{"compound": "SiO2 glass of ordinary density modelled by the bond-switching method", "system": "one He atom", "method": "transition-state theory on r²SCAN on r²SCAN+rVV10 geometries", "remark": "the same calculation in r2SCAN+rVV10 missed its lab check on average over such films; the glass is a bond-switching model; uncertain by an order of magnitude or more; this model of silica is too open, and so too permeable", "common logarithm of the infinite-dilution permeability in mol m⁻¹ s⁻¹ Pa⁻¹ at T = 25 °C (median of 5 supercells)": -15.7, "common logarithm of the infinite-dilution permeability in mol m⁻¹ s⁻¹ Pa⁻¹ at T = 200 °C (median of 5 supercells)": -14.7, "common logarithm of the infinite-dilution permeability in mol m⁻¹ s⁻¹ Pa⁻¹ at T = 400 °C (median of 5 supercells)": -14.2, "common logarithm of the infinite-dilution permeability in mol m⁻¹ s⁻¹ Pa⁻¹ at T = 900 °C (median of 5 supercells)": -13.6}